rSCAN gives P2O3 (#132) a DOS within ~0.2 eV of E_F of 0.169 states/eV per atom.

optB88-vdW predicts that LuYZrTa (Pmm2) has a DOS within ~0.2 eV of E_F of 0.978 states/eV per atom and a mean Fermi speed of 2.525 10⁵ m/s.

PBE predicts that Hf2ZrWC4 (#12) (-1.5% biaxial strain parallel to (100), zero out-of-plane strain) has a DOS within ~0.2 eV of E_F of 0.286 states/eV per atom, a total energy per atom referenced to zero strain of 11.16 meV atom⁻¹ and a half-trace of the in-plane stress tensor (compression negative) of -10.42 GPa.

vdW-DF predicts that C15 MgZn2 (#227) has a DOS within ~0.2 eV of E_F of 0.237 states/eV per atom.

PBEsol gives diamond cubic Sn a DOS within ~0.2 eV of E_F of 0.090 states/eV per atom.

LDA predicts that Ge2Si3C3Sn2 (P3m1) has a DOS within ~0.2 eV of E_F of 0.105 states/eV per atom.

r2SCAN gives In5P3Bi2 (I-4m2) (remark: doubtful) a DOS within ~0.2 eV of E_F of 0.019 states/eV per atom.

PBE gives ZrRuGe2Si2 (#5) (remark: doubtful) a DOS within ~0.2 eV of E_F of 0.230 states/eV per atom.

PBEsol predicts that rock-salt TiN (Fm-3m) has a DOS within ~0.2 eV of E_F of 0.400 states/eV per atom and a mean Fermi speed of 7.374 10⁵ m/s.

LDA gives Ge2Ga2Te5 (#164) (remark: doubtful) a DOS within ~0.2 eV of E_F of 0.364 states/eV per atom.

PBEsol gives Al2GaN2As (#156) a DOS within ~0.2 eV of E_F of 0.193 states/eV per atom.

BLYP gives hexagonal Ni2In (P = 16 GPa) (remark: doubtful: the average over energy may be far from the value at the Fermi level itself, and can even change the other way) a DOS within ~0.2 eV of E_F of 0.571 states/eV per atom.

r2SCAN gives cubic perovskite BaRuO3 (Pm-3m) (at 4 GPa) a DOS within ~0.2 eV of E_F of 0.249 states/eV per atom, a spin polarization near the Fermi level of -54.26 % and a highest spin magnetic moment among all atomic sites of 1.240 μ_B.

r2SCAN gives PbPd2O3 (Cmmm) a DOS within ~0.2 eV of E_F of 0.535 states/eV per atom.

PBEsol gives Ta3Ni3GeSi2 (P-62m) (at 12 GPa) a DOS within ~0.2 eV of E_F of 0.736 states/eV per atom.

PBE predicts that a two-dimensional (2D) nanosheet of TaW2S5Se has a DOS within ~0.2 eV of E_F of 0.329 states/eV per atom.

r2SCAN gives NbZr2O6 (#164) (+1.2% (0001) biaxial strain) (remark: doubtful: the average over energy may be far from the value at the Fermi level itself, and can even change the other way) a DOS within ~0.2 eV of E_F of 0.709 states/eV per atom.

PBE gives InGaNSb (#160) (+2.4% (10-10) biaxial strain) a DOS within ~0.2 eV of E_F of 0.259 states/eV per atom and a half-trace of the in-plane stress tensor (compression negative) of 2.003 GPa.

PBE gives Sc2ZrAs2Se2 (#47) (+4.5% (010) biaxial strain) a DOS within ~0.2 eV of E_F of 0.457 states/eV per atom.

PBEsol predicts that Ag3Pt (#221) (+2.25% biaxial strain parallel to (001), zero out-of-plane strain) has a DOS within ~0.2 eV of E_F of 0.292 states/eV per atom, a mean Fermi speed of 8.343 10⁵ m/s, a total energy per atom referenced to zero strain of 14.05 meV atom⁻¹ and a half-trace of the in-plane stress tensor (compression negative) of 6.200 GPa.

PBE predicts that Sr2RuSnO6 (#87) (uniaxial [001] strain of +1.6%, laterally clamped) has a DOS within ~0.2 eV of E_F of 0.455 states/eV per atom, a spin polarization near the Fermi level of -99.26 %, a highest spin magnetic moment among all atomic sites of 1.416 μ_B, a total energy per atom referenced to zero strain of 2.697 meV atom⁻¹ and a uniaxial normal stress (compression negative) of 4.051 GPa.

PBE+SOC gives Rh (P = 5 GPa) a DOS within ~0.2 eV of E_F of 1.362 states/eV per atom and a mean Fermi speed of 5.759 10⁵ m/s.

PBEsol predicts that HfSiCSn (#25) (cell parameters taken from GeSiCSn) has a DOS within ~0.2 eV of E_F of 0.740 states/eV per atom and a mean Fermi speed of 3.147 10⁵ m/s.

PBEsol gives NiCu5 (C2/m) (+2% biaxial strain in the (001) plane, other dimensions held) a DOS within ~0.2 eV of E_F of 0.429 states/eV per atom and a total energy per atom referenced to zero strain of 8.181 meV atom⁻¹.

PBEsol gives WGeSi (#63) (+2% biaxial strain parallel to (010), zero out-of-plane strain) (remark: doubtful) a DOS within ~0.2 eV of E_F of 0.155 states/eV per atom.

SCAN gives Ta6CN2 (#12) (+2.4% (001) biaxial strain) a DOS within ~0.2 eV of E_F of 0.414 states/eV per atom.

PBE predicts that ZrTiNbN3 (#107) (+1% biaxial strain parallel to (001), zero out-of-plane strain) has a DOS within ~0.2 eV of E_F of 0.450 states/eV per atom, a total energy per atom referenced to zero strain of 4.377 meV atom⁻¹ and a half-trace of the in-plane stress tensor (compression negative) of 6.505 GPa.

AM05 gives fcc Ca a DOS within ~0.2 eV of E_F of 1.292 states/eV per atom and a mean Fermi speed of 3.690 10⁵ m/s.

r2SCAN predicts that Zr2GaBi (Amm2) (+4.5% shear strain between [001] and [010]) has a DOS within ~0.2 eV of E_F of 0.322 states/eV per atom and a mean Fermi speed of 3.737 10⁵ m/s.

PBE gives dhcp Co (P63/mmc) a DOS within ~0.2 eV of E_F of 0.884 states/eV per atom, a mean Fermi speed of 3.269 10⁵ m/s, a spin polarization near the Fermi level of -64.73 % and a highest spin magnetic moment among all atomic sites of 1.673 μ_B. When Co (phase not stated) is measured, the ordered moment is 1.71 μB (for Co, spin moment, 3d plus 4s, neutron diffraction).

PBEsol gives CdAl (Fd-3m) (remark: doubtful) a DOS within ~0.2 eV of E_F of 0.353 states/eV per atom.

r2SCAN predicts that AuSb4 (#68) (remark: doubtful) has a DOS within ~0.2 eV of E_F of 0.394 states/eV per atom.